DFT results

According to DFT (PBEsol), Pb$_3$Si (No. 187) has a mean density of states in a window of roughly ±0.2 eV centred on E$_F$ of 0.589 states/eV per atom.
According to DFT (PBEsol), TlAlBi$_2$ (No. 123) (remark: doubtful: the k-mesh, or the interpolation on it, may be too coarse) has a mean density of states in a window of roughly ±0.2 eV centred on E$_F$ of 0.445 states/eV per atom and a Fermi-surface average of v$_F$ of 6.556 10⁵ m/s.
According to DFT (PBEsol), TiTaSi2 (P-6m2) (+3.38% shear strain between [11-20] and [0001]) has a mean density of states in a window of roughly ±0.2 eV centred on E$_F$ of 0.422 states/eV per atom, a Fermi-surface average of v$_F$ of 6.509 10⁵ m/s, an E$_{strain}$ of 6.718 meV atom⁻¹ and a tangential stress of 4.175 GPa.
According to DFT (PBE), A15 Ti$_3$Ir (-1.6% uniaxial strain parallel to [111]) has a mean density of states in a window of roughly ±0.2 eV centred on E$_F$ of 1.327 states/eV per atom, an E$_{strain}$ of -0.688 meV atom⁻¹ and a σ (uniaxial, tension positive) of -0.042 GPa.
According to DFT (PBEsol), FeGeSi (No. 46) has a mean density of states in a window of roughly ±0.2 eV centred on E$_F$ of 0.419 states/eV per atom, a degree of spin polarisation around E$_F$ of -23.02 % and a largest local magnetic moment (spin contribution) of 1.256 μ_B.
At the DFT (PBEsol) level, CuCoS2 (R-3m) shows a mean density of states in a window of roughly ±0.2 eV centred on E$_F$ of 0.609 states/eV per atom and a Fermi-surface average of v$_F$ of 2.801 10⁵ m/s.
According to DFT-LDA, AlB$_3$N$_3$Sb (No. 156) has a mean density of states in a window of roughly ±0.2 eV centred on E$_F$ of 0.110 states/eV per atom.
At the r2SCAN+rVV10 level, Bi$_2$RuFeO$_6$ (No. 12) (3 GPa) shows a mean density of states in a window of roughly ±0.2 eV centred on E$_F$ of 0.306 states/eV per atom, a degree of spin polarisation around E$_F$ of -84.14 % and a largest local magnetic moment (spin contribution) of 3.995 μ_B.